Task: estimate the HSE06 result for the vacancy-phosphorus pair (v_{O}–P_{Si}) in alpha-quartz silica (in its lowest form at each charge) (remark: depends on the cell's size; not checked against measurements).
Answer: pressure coefficient of the (0/-1) transition level relative to the valence band maximum -31 meV/GPa and pressure dependence of the (0/-1) level depth below E_C, d(E_C − E_T)/dP 136 meV/GPa

Q: What does r2SCAN give for an oxygen vacancy defect (v_{O}) in rhombohedral lanthanum aluminate (in its lowest form at each charge) (remark: rough, as the host's stress is far from linear; not checked against measurements)?
A: The pressure coefficient of the (+2/+1) transition level relative to the valence band maximum is -6 meV/GPa and the pressure dependence of the (+2/+1) level depth below E_C, d(E_C − E_T)/dP is 0 meV/GPa.

Q: What does r2SCAN give for a germanium vacancy defect (v_{Ge}) in hexagonal germanium dioxide (in its lowest form at each charge) (remark: depends on the cell's size; not checked against measurements)?
A: The pressure coefficient of the (0/-2) transition level relative to the valence band maximum is -89 meV/GPa and the pressure dependence of the (0/-2) level depth below E_C, d(E_C − E_T)/dP is 130 meV/GPa.

Task: estimate the HSE06 result for a vacancy of Hf in HfO2 in Pca21 (in its lowest form at each charge) (remark: a doubtful state; an unsure charge correction; not checked against measurements).
Answer: pressure coefficient of the (-2/-4) transition level relative to the valence band maximum 17 meV/GPa and pressure dependence of the (-2/-4) level depth below E_C, d(E_C − E_T)/dP -8 meV/GPa